With HSE06-D3//r2SCAN+rVV10, we obtain for GaEt3 adsorbed on hydroxylated α-Al2O3(0001), with 15.3 bridging OH per nm² (not dissociated, surface concentration 0.73E14 cm-2) (remark: not checked against measurements) an adsorption energy (negative if bound) of -1.35 eV.
With r2SCAN+rVV10, we obtain for MoO2Cl2 on the unhydroxylated, clean rutile SnO2(110) slab (not dissociated, surface concentration 0.78E14 cm-2) (remark: not checked against measurements; partly dissociated, with a bond stretched by over 18%; depends on the slab's thickness; at best metastable, as a reacted form is lower in r2SCAN+rVV10; a bond of the surface opens) an adsorption energy (negative if bound) of -2.05 eV.
With r2SCAN+rVV10, we obtain for AlMe2Cl adsorbed on bare zinc-blende ZnS(110) (coverage 0.82 per nm², intact) (remark: this method missed its lab check; counts from the monomer, though the vapour can be largely dimers) an adsorption energy (negative if bound) of -1.61 eV.
Calculations on Mo(C6H6)2 on the (101) face of low-cristobalite SiO2 bearing 4.9 single silanol groups per nm² (not dissociated, surface concentration 0.61E14 cm-2) with rev-vdW-DF2//r2SCAN+rVV10 (remark: the same calculation in r2SCAN+rVV10 missed its lab check) yield an adsorption energy (negative if bound) of -0.71 eV.
With optB88-vdW//rev-vdW-DF2, we obtain for AlH2(Me-amd)* on Ru(0001) (Me-amd: N,N'-dimethylacetamidinate) (remark: the same calculation in rev-vdW-DF2 missed its lab check; some starts fell apart, so it may be short-lived) an adsorption energy (negative if bound) of -3.50 eV and a formation energy (against Al(s), CH4(g), NH3(g) and H2(g)) of 0.33 eV.
Calculations on SiH3(NMe2) adsorbed on hydroxylated wurtzite ZnO(0001), with 5.6 bridging OH per nm² (not dissociated, surface concentration 0.92E14 cm-2) with ωB97M-V//r2SCAN+rVV10 (remark: not checked against measurements; the slab has an unscreened polarization field; a bond of the surface opens) yield an adsorption energy (negative if bound) of -1.69 eV.
With RPA@PBEsol//r2SCAN+rVV10, we obtain for MeOH adsorbed on fluorinated monoclinic HfO2(-111), with 18.3 F per nm² (coverage 0.76 per nm², intact) (remark: not checked against measurements; the surface is metastable, as it has a lower form; a bond of the surface opens) an adsorption energy (negative if bound) of -1.26 eV.
Calculations on CO adsorbed on (100)-oriented CoSi with Co/Si termination after predeposition of 13.7 Si atoms/nm² (supercell area of 1.17 nm²) with rev-vdW-DF2 (remark: this method missed its lab check on clean surfaces; an adsorbed state may be short-lived) yield an adsorption energy (negative if bound) of -0.50 eV and a change in adsorption energy from the clean surface (positive if weaker) of 1.59 eV.
Calculations on CO2 adsorbed on Si(100)-(2×1), with one OH and one H on each dimer, and every OH on the same side of the row (coverage 0.85 per nm², intact) with HSE06-D3//r2SCAN+rVV10 (remark: not checked against measurements; at best metastable, as a reacted form is lower in r2SCAN+rVV10) yield an adsorption energy (negative if bound) of -0.29 eV.
Calculations on GaEt3 adsorbed on bare bixbyite Y2O3(111) (not dissociated, surface concentration 0.52E14 cm-2) with RPBE-D3//r2SCAN+rVV10 (remark: not checked against measurements) yield an adsorption energy (negative if bound) of -2.01 eV.
Calculations on SiH3(NiPr2) adsorbed on a free monolayer of MoS2 (coverage 0.72 per nm², intact) with HSE06-D3//r2SCAN+rVV10 (remark: not checked against measurements) yield an adsorption energy (negative if bound) of -0.74 eV.
Calculations on C2H4 adsorbed on Ir(111) precovered with 3.9 CH3C per nm² (1.03 nm² cell) with rev-vdW-DF2 (remark: this method missed its lab check on clean surfaces) yield an adsorption energy (negative if bound) of -1.14 eV and a change in adsorption energy from the clean surface (positive if weaker) of 0.25 eV.
With RPBE//rev-vdW-DF2, we obtain for CH2CHCHCCH2 adsorbed on the NiSi (010) facet terminated by nickel and silicon (b axis shortest, c axis longest) (remark: the same calculation in rev-vdW-DF2 missed its lab check) an adsorption energy (negative if bound) of -1.93 eV and a formation energy (against CH4(g) and H2(g)) of 5.61 eV.
Calculations on CH2 adsorbed on the clean W(110) surface (not dissociated, surface concentration 0.88E14 cm-2) with vdW-DF2 (remark: the same calculation in r2SCAN+rVV10 missed its lab check) yield an adsorption energy (negative if bound) of -4.26 eV.
Calculations on hexafluorobutadiene adsorbed on β-Si3N4(0001) with 6.0 NH2 and 6.0 NH per nm² (not dissociated, surface concentration 0.67E14 cm-2) with RPBE-D3//r2SCAN+rVV10 (remark: not checked against measurements) yield an adsorption energy (negative if bound) of -0.33 eV.
Calculations on AlH2I* on γ-TiAl(110) with Al termination with rev-vdW-DF2 (remark: this method missed its lab check; a bond is so stretched that an adsorbate may be little more than its pieces) yield an adsorption energy (negative if bound) of -2.26 eV and a formation energy (against Al(s), HI(g) and H2(g)) of -2.32 eV.